Computed values

The band of the rock of CH3 bonded to C (mixed with the rock of CH3 bonded to N; rock of CH2 bonded to C and N; the higher in wavenumber of 2 such; one mode per cell) at the reacting site after the step Hf(NEtMe)4 → Hf(NEtMe)3* + NEtMe* on pristine Si(100) in the p(2×2) asymmetric-dimer structure (lateral cell size 1.2 nm²) was studied in PBEsol (remark: not checked against measurements; the product may have lower forms; rough, from few k-points), where its IR intensity per cell summed over both in-plane directions equals 45 km/mol.
Cl abstraction from adsorbed SiCl<sub>2</sub>N(C(CH<sub>3</sub>)(NCH<sub>3</sub>))(CH<sub>3</sub>), giving SiClN(C(CH<sub>3</sub>)(NCH<sub>3</sub>))(CH<sub>3</sub>)* and Cl*, on Ni/Si-terminated NiSi(010) (axes b < a < c) was studied in r2SCAN+rVV10//rev-vdW-DF2 (remark: the same calculation in rev-vdW-DF2 missed its lab check), where its energy barrier for the surface reaction from the adsorbed initial state equals 0.11 eV.
Within r2SCAN molecular dynamics, one impact of a neutral 25 eV Ar atom on Ge(100)-(2×1), with one Cl on each dimer atom (incident along the normal, on a line that passes 0.90 Å from Cl 2.0 Å above the top and 0.65 Å from Ge at the top, slab at 0 K, depths below the host's highest atom, negative above it) (remark: one trajectory, not a mean) is found to have a kinetic energy carried by the projectile 37.5 fs into the trajectory of 8.67 eV, a kinetic energy carried by the projectile 48.2 fs into the trajectory of 8.46 eV, a kinetic energy carried by the projectile 70.5 fs into the trajectory of 6.04 eV, a kinetic energy carried by the projectile 116.8 fs into the trajectory of 1.99 eV, a kinetic energy carried by the projectile 137.2 fs into the trajectory of 1.92 eV and a kinetic energy carried by the projectile 179.8 fs into the trajectory of 2.21 eV.
Sc/Cl co-substituted polar orthorhombic ZrO<sub>2</sub>, Sc at 6.25% of the cation sublattice and Cl at 3.12% of the anion sublattice (cell and ions relaxed to zero stress, single Zr<sub>30</sub>Sc<sub>2</sub>O<sub>62</sub>Cl<sub>2</sub> SQS cell) was studied in PBEsol, where its mean static dielectric constant at fixed strain equals 27.0, its clamped static relative permittivity along a (long axis) equals 23.4, its clamped static relative permittivity along b equals 28.7 and its static dielectric tensor component ε<sub>33</sub> at fixed strain, with 3 along the polar axis c equals 29.0.
Y diffusing by the vacancy mechanism in cubic trinickel silicide (Ni<sub>3</sub>Si) (space group Pm-3m) (at a Ni lattice site with a paired Ni vacancy, rich limits bounded by the pure elements or by spontaneously forming vacancies, no competing compounds included) was studied in optB86b-vdW on r2SCAN geometries (remark: the same calculation in r2SCAN missed its lab check; diffusion in real samples may be far faster), where its activation energy for diffusion including vacancy formation in the nickel-rich limit equals 2.08 eV and its activation energy for diffusion including vacancy formation in the silicon-rich limit equals 1.48 eV.
Within r2SCAN+rVV10, the band of the symmetric Si-C stretch of CH3 bonded to Ru and Si (one mode per cell) at the reacting site before the step Cl* + SiMe3* → SiMe3Cl (earlier: SiMe3Cl dissociates at its bond to Cl) on bare Ru(0001) surface (lateral cell size 1.0 nm²) (remark: not checked against measurements) is found to have an out-of-plane IR intensity per cell of 1.2 km/mol.
Within RPBE on rescaled r2SCAN geometries, N<sub>i</sub> in cubic tantalum metal (Ta) (space group Im-3m) (most favorable site, N 6-fold coordinated to Ta, μ_N referenced to NH<sub>3</sub> consumed and H<sub>2</sub> formed) (remark: the same calculation in r2SCAN missed its lab check on heats of solution) is found to have a solution energy without ZPE correction of -1.36 eV and a heat of solution with the ZPE correction calculated in r2SCAN of -1.77 eV.
the reaction CH2C(C)CH* → CH2CC* + CH* on Al-terminated RuAl(100) precovered with 1.9 tmm per nm² (1.07 nm² cell, tmm: trimethylenemethane) was studied in optB88-vdW//rev-vdW-DF2 (remark: the same calculation in rev-vdW-DF2 missed its lab check on clean surfaces' barriers; the barrier may be far too high, as the path may not begin at the reactant's lowest pose), where its transition-state destabilisation relative to the clean surface, both energies referenced to the gas (positive = less stable) equals 0.06 eV.
A Si atom (in SiH3; bonded to 3 H, and to 3 Cu of the surface) of the adsorbed product of the step SiH3(NiPr2) → SiH3* + NiPr2* on pristine Cu(111) (coverage = 1.14/nm2) was studied in r2SCAN ΔSCF on r2SCAN+rVV10 geometries (remark: not checked against measurements; the product may have lower forms), where its Si 2p3/2 CLS (reference: Si bonded to 3 H and N in SiH<sub>3</sub>(NiPr<sub>2</sub>) gas, WF of the adsorbate-free surface added) equals -1.91 eV, its initial-state part of the Si 2p3/2 shift (relative to Si bonded to 3 H and N in gaseous SiH3(NiPr2), after adding the adsorbate-free surface's work function) equals 1.15 eV and its final-state (screening) part of the Si 2p3/2 shift (relative to Si bonded to 3 H and N in gaseous SiH3(NiPr2), after adding the adsorbate-free surface's work function) equals -3.06 eV.
Y on Ca's site next to interstitial F in CaF2 (space group Fm-3m) (in its lowest form at each charge) was studied in HSE06 (remark: not checked against measurements), where its lowest eigenvalue of the elastic dipole tensor in charge state 0 (positive for lattice expansion) equals 1.7 eV, its second-largest principal component of the elastic dipole tensor for charge state 0 (positive if the defect expands the lattice) equals 2.0 eV and its elastic dipole tensor, max. principal value (q = 0, > 0 for expansion) equals 2.0 eV.
In diffusing by the vacancy mechanism in orthorhombic titanium monosilicide (TiSi) (space group Pnma) (substituting for Si, with an Si vacancy partner, cell setting b < c < a) was studied in r2SCAN (remark: not checked against measurements), where its solute–vacancy binding enthalpy at 0 K (positive when the pair is bound) equals 0.30 eV.
An O atom (of a hydroxyl; neighbours Ga at 1.84 Å (which has 4 O), In at 2.12 Å (5 O); H at 1.004 Å; 1.0 Å from the defect) at interstitial H (charge +1; as a hydroxyl; nearest metals Ga at 2.4 Å, In at 2.6 Å, Zn at 2.7 Å, Zn at 2.7 Å and Ga at 2.9 Å) in non-crystalline InGaZnO<sub>4</sub> formed by cooling at 3 kelvin per picosecond (1 eV broadening applied, energy calibrant: measured ZnO peak) was studied in r2SCAN with half a core hole (remark: such values missed their lab check; a learned potential made the glass), where its rising-edge energy at 0.25 Mb in the O K-edge absorption spectrum equals 533.59 eV, its center of mass of the O K-edge XAS spectrum between 528 and 548 eV equals 540.33 eV, its E<sub>peak</sub> (O K-edge XAS, peak 1 of 2) equals 537.2 eV and its hν at the 2nd of 2 O K-edge absorption maxima equals 541.4 eV.
Within optB88-vdW//rev-vdW-DF2, HfI<sub>3</sub>(a) → HfI<sub>2</sub>(a) + I(a) on HfN(100)-Hf/N (remark: the same calculation in rev-vdW-DF2 missed its lab check) is found to have an energy barrier for the surface reaction from the adsorbed initial state of 0.15 eV.
Within vdW-DF2, W(CO)6 adsorbed on W(110), with half a layer of O in threefold hollows (2×1) (coverage 0.88 per nm², intact) (remark: at best metastable, as a reacted form is lower in r2SCAN+rVV10) is found to have a minimum C-W distance between adsorbate C and surface W of 2.18 Å.
An N atom (bonded to 2 H and C, and to Si of the surface; donating an H bond to O) of intact adsorbed (3-aminopropyl)triethoxysilane on a-SiO<sub>2</sub> with F coverage of 4.1 nm⁻² (coverage = 0.69/nm2) was studied in r2SCAN on r2SCAN+rVV10 geometries (remark: one small patch, and a learned potential made the glass; the surface is metastable, as it has a lower form), where its initial-state Bader charge of N (no core hole) equals -1.30 e, its Bader charge of N with the core hole (hole charge included) equals -1.29 e and its gain in QTAIM electron population of the adsorbate due to the core hole (exaggerates the charge transfer) equals 0.14.
the gas-phase ligand exchange via proton transfer RhF<sub>6</sub> + CH<sub>3</sub>C(O)OH → Rh(CH<sub>3</sub>C(O)O)F<sub>5</sub> + HF was studied in ωB97X-D3(BJ), where its entropy of reaction at 298 K and 1 bar equals -4.6 J/(mol K) and its reaction zero-point energy change ΔE<sub>ZPE</sub> equals -11.5 kJ/mol.
Within RPBE, a 2-atom Fe cluster on bare ZrN(100) (lowest form found, unreacted with the surface) (remark: the same calculation in r2SCAN+rVV10 missed its lab check) is found to have an E<sub>b</sub>/n relative to isolated adatoms (positive = attractive) of 0.33 eV, an energy cost of splitting off one atom as an isolated adatom of 0.67 eV, an E<sub>form</sub> per atom (vs. bulk metal) of 1.59 eV and an average binding energy per atom of the supported cluster, free-atom reference (positive = bound) of 2.68 eV.
Within r2SCAN, hexagonal titanium diboride (TiB<sub>2</sub>) (space group P6/mmm) (AlB<sub>2</sub> structure, sheared on the (10-10) plane in the [-12-10] direction, all other stresses zero) is found to have a separation of the neighboring boron atoms pulled apart most when sheared to 17.5% strain of 1.880 Å, a separation of the neighboring boron atoms pulled apart most when sheared to 21% strain of 1.915 Å, a separation of the neighboring boron atoms pulled apart most when sheared to 24.5% strain of 1.956 Å, a separation of the neighboring boron atoms pulled apart most when sheared to 28% strain of 2.026 Å, a separation of the neighboring boron atoms pulled apart most when sheared to 29.8% strain of 2.095 Å and a separation of the neighboring boron atoms pulled apart most when sheared to 30.6% strain of 2.144 Å.
An O atom (bonded to 3 Ga; 3.77 Å from the defect) at interstitial H (charge -1; as H on metal; nearest metals Ga at 1.6 Å, Ga at 2.3 Å, Ga at 3.0 Å, Ga at 3.1 Å and Ga at 3.2 Å) in Ga<sub>2</sub>O<sub>3</sub> in the amorphous phase was studied in HSE06 on r2SCAN geometries (remark: such values missed their lab check; a learned potential made the glass; usually not the lowest form at this charge), where its C_Q(¹⁷O) equals 5.90 MHz.
An O atom (bonded to 1 H at 0.98 Å and 2 Al at 1.80 to 1.81 Å; bonded to the added H; 0.5 Å into the amorphous SiO2 from the interface) at interstitial H (charge +1; 1.5 Å into the amorphous SiO2 from the interface) in a stack of amorphous Al<sub>2</sub>O<sub>3</sub>/amorphous SiO<sub>2</sub> heterostructure was studied in PBEsol ΔSCF on HSE06 geometries (remark: atoms' shifts narrowly missed their lab check; one small model of the interface; includes a wider rearrangement of the stack), where its O 1s chemical shift relative to the same atom in the absence of the defect equals 1.75 eV and its O 1s ΔBE, final-state part (with defect minus without, same atom) equals 0.53 eV.
Within r2SCAN, an In atom (bonded to 6 O; 3.33 Å from the defect) at interstitial H (charge -1; as H on metal; nearest metals Zn at 1.6 Å, Zn at 1.7 Å, In at 3.3 Å, Zn at 3.5 Å and In at 3.6 Å) in amorphous indium zinc oxide with an atomic In:Zn ratio of 1:1 (remark: not checked against measurements; a learned potential made the glass; usually not the lowest form at this charge; without the cell's charged background, about 0.2 eV higher per unit of positive charge; with the core hole its sign may differ) is found to have an initial-state indium 1s core-electron binding energy minus its mean value in the film without defects of -0.04 eV and a defect-induced initial-state shift in the In 1s binding energy of the same atom of -0.02 eV.
Within r2SCAN, interstitially incorporated Zn in amorphous Ta<sub>4</sub>N (seeded in the largest open-volume sites and relaxed, site-averaged) (remark: a learned potential made the glass) is found to have a Bader charge of Zn at rest of -0.81 e, a Zn Bader volume at the local minimum of 15.0 Å^3, a magnetic moment of Zn at rest of 0 μ_B and a nearest-neighbour distance from Zn at its equilibrium position of 2.48 Å.
Ir<sub>i</sub> in beta-trisilicon tetranitride (space group P6<sub>3</sub>/m) (charge -2, spin 1/2, about C3h symmetry, nucleus: Ir with 3 Si at 2.45 Å and 3 N at 2.57 Å, part of the defect and with the most spin) was studied in PBEsol on HSE06 geometries (remark: transition-metal guests' couplings missed their lab check; this charge is never the stable one; the orbital term is left out, and may be large; the isotropic part lacks core polarization), where its anisotropic ¹⁹³Ir hyperfine constant b (A∥ = a + 2b) equals -1.15 MHz.
the NiAl(110)/wz-AlN(0001)/NiAl(110) stack in short circuit (8 cation planes thick, CsCl-type NiAl strained to fit the film, abrupt single-domain model, polarized from bottom to top, with one N moved from the film's outermost layer into the electrode at the bottom interface, one per 42 Å², neutral cell, planes counted from the interface that the polarization points away from) was studied in r2SCAN+rVV10 (remark: not checked against measurements; the electrode is strained by up to 6.0%; an electrode reconstructed), where its out-of-plane polar offset Δz(cation–anion) at cation plane 2 equals 0.58 Å, its out-of-plane polar offset Δz(cation–anion) at cation plane 3 equals 0.59 Å, its out-of-plane polar offset Δz(cation–anion) at cation plane 4 equals 0.59 Å, its out-of-plane polar offset Δz(cation–anion) at cation plane 5 equals 0.59 Å, its out-of-plane polar offset Δz(cation–anion) at cation plane 6 equals 0.59 Å and its out-of-plane polar offset Δz(cation–anion) at cation plane 7 equals 0.59 Å.
(001)-oriented polar orthorhombic Hf<sub>0.5</sub>Zr<sub>0.5</sub>O<sub>2</sub> (space group Pca2_1) between short-circuited titanium-terminated TiN(111) electrodes (8 cation planes thick, ordered alloy, rock-salt TiN strained to fit the film, single domain, polarization counted from cubic fluorite, with Ga in place of all the outermost cations and 1/2 O removed for each outermost cation at its top interface, polarized toward the top interface) was studied in PBEsol on r2SCAN+rVV10 geometries (remark: not checked against measurements; an interface reacted), where its out-of-plane E-field in the film (negative if depolarizing) equals 3.3 MV/cm.
F-doped GaN (P63mc, 6.25% of N sites substituted, 2.7×10²¹ cm⁻³) (periodic array of neutral dopants, at the undoped r2SCAN lattice, third-lowest competing form, site symmetry 3m) was studied in r2SCAN (remark: not checked against measurements), where its energy relative to the preferred form with site symmetry m equals 0.50 eV, its average bond length around F equals 2.155 Å, its shortest bond length around F equals 1.836 Å, its largest first-shell F–neighbor separation equals 2.261 Å and its F displacement from the substitutional site equals 0.65 Å.
Within r2SCAN, a missing Ge atom close to the GeO<sub>2</sub>/Ge(001) heterointerface (7.9 Å inside the Ge as measured from interface 1, site with 4 bonds to Ge, E<sub>F</sub> = 0 (VBM of Ge), relative to elemental Ge) (remark: one site in one model; a nearby site is lower; a lower state of another sort isn't counted; not checked against measurements) is found to have an E<sub>f</sub> (q = -4) of 4.02 eV.
Within r2SCAN+rVV10//rev-vdW-DF2, the reaction Mo(NH)(PF3)* → MoN(PF3)* + H* on Mo/N-terminated β-Mo2N(001) (remark: this method puts whole depositions too far uphill; a ligand is bound by another atom than usual) is found to have an energy change of the surface reaction, each species adsorbed on its own of 0.39 eV.
Within PBEsol on r2SCAN+rVV10 geometries, a shorted capacitor of tetragonal (P4mm) PbZr0.5Ti0.5O3 (001) between Pd(001) electrodes (17 cation planes thick, ending in PbO, ordered alloy, fcc Pd strained to fit the film, single domain) (remark: not checked against measurements; an interface reacted) is found to have an out-of-plane E-field in the film (negative if depolarizing) of 0.6 MV/cm.
Within r2SCAN+rVV10, a surface Hf atom (bonded to 4 F and 4 O, and to N of the adsorbate; 2.5 Å below the adsorbate-free surface's top heavy atom) beside intact adsorbed benzotriazole on fluorinated monoclinic HfO2(-111), with 18.3 F per nm² (coverage 0.76 per nm²) (remark: the surface is metastable, as it has a lower form; a bond of the surface opens) is found to have a distance from Hf to its nearest bonded F neighbour of 2.04 Å, a max. Hf-F bond distance of 2.25 Å, a distance from Hf to its nearest bonded O neighbour of 2.10 Å, a max. Hf-O bond distance of 2.30 Å and a d(Hf–N_ads) of 2.55 Å.
Within r2SCAN on r2SCAN+rVV10 geometries, an unsupported (211) nanosheet comprising 5 cationic layers of antipolar Pbca-Hf<sub>0.5</sub>Zr<sub>0.5</sub>O<sub>2</sub> (top and bottom each with 4 NH instead of O per 90 Å² cell, alternating atomic layers of Hf and Zr, (hkl) in the 10.0 × 5.2 × 5.1 Å setting) (remark: not checked against measurements; sensitive to the arrangement of H) is found to have an abs(E<sub>vac</sub>(top face) − E<sub>vac</sub>(bottom face)) of 0.04 eV.
Within PBE0-D3(BJ)/SMD//B3LYP-D4, the aqueous cleavage of the Si-H bond of SiH(SiH3)2-H (a cluster model of silicon) by water (6 further explicit waters, in pure water, associative path) (remark: this method missed its lab check) is found to have a maximum Gibbs energy rise from the reactants or any minimum to a later transition state at 25 °C of 99.5 kJ/mol and a lg(k/s⁻¹) per bond from Eyring theory in pure H2O at 25 °C of -4.6.